a-SiO2 (4.1 F/nm²), etch step (*O)2SiF2 + H2O(g) → (*O)SiF2(OH) + *OH (H2O breaking the Si-O back bond; once the site has reacted with 1 HF), reacting Si: initial d(Si-F) = 1.56, 1.57 Å, d(Si-O) = 1.60, 1.60 Å, 1.60 Å bond broken, 1.45 nm² supercell; transition-state theory on HSE06-D3(BJ)//r2SCAN+rVV10 with a ωB97M-V cluster correction (remark: r2SCAN+rVV10 missed its lab check on barriers; one patch of a glass that a learned potential made; one site of one small amorphous model; the surface is metastable, as it has a lower form); log10 of the rate of crossing the barrier in s⁻¹ (from the gas at 1 Torr, per free site, 25 °C): -11.1; log10 of the rate of crossing the barrier in s⁻¹ (from the gas at 1 Torr, per free site, 250 °C): -5.5; log10 of the rate of crossing the barrier in s⁻¹ (from the gas at 1 Torr, per free site, 600 °C): -2.4; log10 of the rate constant of crossing the barrier in s⁻¹ (from the adsorbed state, 25 °C): -6.8; log10 of the rate constant of crossing the barrier in s⁻¹ (from the adsorbed state, 250 °C): 1.3; log10 of the rate constant of crossing the barrier in s⁻¹ (from the adsorbed state, 600 °C): 5.6